monoclinic Ga6Zn6Mn [C2/m]; DFT-PBEsol; magnetic moment per atom 0.17 Bohr magnetons per atom
Fe2PtAu [P4/mmm], (110) surface, 7.6 Å film; rMS-RPBEl; magnetic moment per atom 1.63 Bohr magnetons per atom
orthorhombic Fe7Mn [Cmmm]; DFT (LDA); magnetic moment per atom 2.04 Bohr magnetons per atom
orthorhombic Cu2Pt3Fe [Cmmm]; DFT (r2SCAN); magnetic moment per atom 0.72 Bohr magnetons per atom
tetragonal Ga8CuZn7Eu4 [I-42m]; DFT (r2SCAN) (remark: not the ground state); magnetic moment per atom 1.39 Bohr magnetons per atom
hexagonal SnAgDy [P6_3mc]; DFT-PBEsol (remark: doubtful: the run may have ended in a false, metastable or unconverged electronic or spin state); magnetic moment per atom 1.60 Bohr magnetons per atom
cubic MoK3Se4 [I-43m]; DFT-PBEsol; magnetic moment per atom 0.11 Bohr magnetons per atom
orthorhombic Ni5Co6Fe (001) [Immm], 10.3-Å-thick slab; DFT (r2SCAN); magnetic moment per atom 1.50 Bohr magnetons per atom
Eu2CN2Cl2 [C2/m], (010) surface, 10.3 Å film; DFT-PBEsol; magnetic moment per atom 2.00 Bohr magnetons per atom
MnRh3Pt [P21/m], (010) surface, 3.8 Å film; DFT-PBEsol (remark: not the ground state); magnetic moment per atom 0.66 Bohr magnetons per atom
orthorhombic Al6CoRu3Fe2 [Amm2]; DFT-PBEsol; magnetic moment per atom 0.21 Bohr magnetons per atom
tetragonal Pt5Fe4 (110) [I4/mmm], 11.4-Å-thick slab; DFT-PBEsol; magnetic moment per atom 1.49 Bohr magnetons per atom
hexagonal Ga2Fe2S5 [P6_3/mmc], freestanding sheet, number of layers: 1; r2SCAN+SOC (remark: not the ground state); magnetic moment per atom 0.89 Bohr magnetons per atom
HfFeIrGa [F-43m], (110) surface, 6.5 Å film; hybrid DFT (HSE06); magnetic moment per atom 0.53 Bohr magnetons per atom
TiNb2Mn3 [P4/mmm], (110) surface, 6.4 Å film; AM05; magnetic moment per atom 0.50 Bohr magnetons per atom
hexagonal InCu4Mn (10-10) [P6_3mc], 8.4-Å-thick slab; DFT-PBEsol; magnetic moment per atom 0.66 Bohr magnetons per atom